With PBE0-D3(BJ)//ωB97X-D3(BJ), we obtain for the gas-phase dissociative ionization e⁻ + HfCl3(OMe) → HfCl2(OMe) + Cl⁺ + 2 e⁻ (remark: not checked against measurements) a thermochemical reaction threshold ΔE(0 K) of 18.21 eV. Calculations on the gas-phase electron-impact dissociative ionization H₂NCH₂CH₂NH₂ + e⁻ → NH₂CH₂CH₂NH⁺ (rearranged) + H + 2e⁻ (parent molecule: ethylenediamine) with ωB97M-V//ωB97X-D3(BJ) yield a thermochemical reaction threshold ΔE(0 K) of 9.18 eV. With B2GP-PLYP-D3(BJ)//ωB97X-D3(BJ), we obtain for the gas-phase ion-pair formation e⁻ + 1,3-C4F6 → C2F3⁺ + C2F3⁻ + e⁻ (parent molecule: hexafluoro-1,3-butadiene) (remark: not checked against measurements; a ground state's spin is unsure) a thermochemical reaction threshold ΔE(0 K) of 13.06 eV. Calculations on the gas-phase dissociative ionization e⁻ + ZnMe → Zn⁺ + CH3 + 2 e⁻ with B2GP-PLYP-D3(BJ)//ωB97X-D3(BJ) (remark: not checked against measurements) yield a thermochemical reaction threshold ΔE(0 K) of 9.90 eV. With PBE0-D3(BJ)//ωB97X-D3(BJ), we obtain for the gas-phase dissociative electron attachment e⁻ + ZnMe(Me-amd) → Zn(Me-amd) + CH3⁻ (Me-amd: N,N'-dimethylacetamidinato) (remark: not checked against measurements) a thermochemical reaction threshold ΔE(0 K) of 3.13 eV. Calculations on dissociative electron capture by gaseous IrO₂F₂ to give IrOF₂ + O⁻ with CCSD(T)//ωB97X-D3(BJ) (remark: not checked against measurements; some of this molecule's thresholds have a large triples correction) yield a thermochemical reaction threshold ΔE(0 K) of 1.79 eV. With ωB97M-V//ωB97X-D3(BJ), we obtain for the gas-phase dissociative ionization e⁻ + Ta(OEt)4 → Ta(OEt)3⁺ + OEt + 2 e⁻ (remark: not checked against measurements; a structure keeps a stray imaginary mode) a thermochemical reaction threshold ΔE(0 K) of 9.35 eV. With r2SCAN-D4//ωB97X-D3(BJ), we obtain for the gas-phase dissociative ionization e⁻ + InCl2(NH2) → InCl(NH2)⁺ + Cl + 2 e⁻ (remark: not checked against measurements) a thermochemical reaction threshold ΔE(0 K) of 11.31 eV. With ωB97M-V//ωB97X-D3(BJ), we obtain for the gas-phase dissociative ionization e⁻ + HfF4(thf) → HfF3(thf) + F⁺ + 2 e⁻ (thf: tetrahydrofuran) (remark: not checked against measurements) a thermochemical reaction threshold ΔE(0 K) of 24.47 eV. With PBE0-D3(BJ)//ωB97X-D3(BJ), we obtain for the gas-phase EI fragmentation C₂F₂ + e⁻ → [CF]⁺ + CF + 2e⁻ (parent molecule: difluoroacetylene) a thermochemical reaction threshold ΔE(0 K) of 14.48 eV. With PBE0-D3(BJ)//ωB97X-D3(BJ), we obtain for the gas-phase dissociative electron attachment e⁻ + GaMe2(NC4H8) → GaMe(NC4H8)⁻ + CH3 (ligand: pyrrolidino) (remark: not checked against measurements) a thermochemical reaction threshold ΔE(0 K) of 1.98 eV. With B2GP-PLYP-D3(BJ)//ωB97X-D3(BJ), we obtain for the gas-phase EI fragmentation In(OAc)₃ + e⁻ → [OAc]⁺ (rearrangement ion) + In(OAc)₂ + 2e⁻ (remark: not checked against measurements) a thermochemical reaction threshold ΔE(0 K) of 11.75 eV. With ωB97M-V//ωB97X-D3(BJ), we obtain for the gas-phase electron-impact dissociative ionization RuH₂F + e⁻ → RuH₂⁺ (rearranged) + F + 2e⁻ (remark: not checked against measurements; a species has a lower, rearranged form) a thermochemical reaction threshold ΔE(0 K) of 11.51 eV. With CCSD(T)//ωB97X-D3(BJ), we obtain for the gas-phase dissociative ionization e⁻ + nBu → CH3CH2CH2CH + H⁺ + 2 e⁻ (parent molecule: butyl radical) (remark: not checked against measurements; a ground state's spin is unsure) a thermochemical reaction threshold ΔE(0 K) of 18.18 eV. Calculations on the gas-phase dissociative ionization e⁻ + GaMe2(iBu) → GaMe2 + iBu⁺ (rearranged) + 2 e⁻ with PBE0-D3(BJ)//ωB97X-D3(BJ) (remark: not checked against measurements) yield a thermochemical reaction threshold ΔE(0 K) of 9.41 eV. Calculations on dissociative electron attachment to gas-phase SbH₂I yielding SbH₂⁻ + I with r2SCAN-D4//ωB97X-D3(BJ) (remark: not checked against measurements) yield a thermochemical reaction threshold ΔE(0 K) of 0.81 eV. With CCSD(T)//ωB97X-D3(BJ), we obtain for ion-pair production in the gas phase (e + CBrI₃ → CBrI₂⁺ + I⁻ + e) (remark: not checked against measurements) a thermochemical reaction threshold ΔE(0 K) of 6.21 eV. Calculations on the gas-phase dissociative electron attachment e⁻ + InMe2(iBu) → InMe(iBu)⁻ + CH3 with r2SCAN-D4//ωB97X-D3(BJ) (remark: not checked against measurements) yield a thermochemical reaction threshold ΔE(0 K) of 1.17 eV. With r2SCAN-D4//ωB97X-D3(BJ), we obtain for ion-pair production in the gas phase (e + RhOF₂ → RhF₂⁺ + O⁻ + e) (remark: not checked against measurements) a thermochemical reaction threshold ΔE(0 K) of 12.80 eV. Calculations on the gas-phase dissociative electron attachment e⁻ + MoO2(NMe2) → MoO(NMe2) + O⁻ with CCSD(T)//ωB97X-D3(BJ) (remark: not checked against measurements; some of this molecule's thresholds have a large triples correction) yield a thermochemical reaction threshold ΔE(0 K) of 5.38 eV. With PBE0-D3(BJ)//ωB97X-D3(BJ), we obtain for the gas-phase dissociative ionization e⁻ + GeCl2(OH)2 → GeCl2(OH)⁺ + OH + 2 e⁻ (remark: not checked against measurements) a thermochemical reaction threshold ΔE(0 K) of 12.36 eV. With r2SCAN-D4//ωB97X-D3(BJ), we obtain for the gas-phase dissociative electron attachment e⁻ + Ru(acac)(CO)2 → Ru(CO)2⁻ + acac (acac: acetylacetonato) (remark: not checked against measurements) a thermochemical reaction threshold ΔE(0 K) of 2.94 eV. With ωB97M-V//ωB97X-D3(BJ), we obtain for ion-pair production in the gas phase (e + SbCl₃(PH₃) → SbCl₂(PH₃)⁺ + Cl⁻ + e) (remark: not checked against measurements) a thermochemical reaction threshold ΔE(0 K) of 6.62 eV. With PBE0-D3(BJ)//ωB97X-D3(BJ), we obtain for the gas-phase dissociative electron attachment e⁻ + TiF3Cl → TiF3⁻ + Cl (remark: not checked against measurements) a thermochemical reaction threshold ΔE(0 K) of 3.12 eV.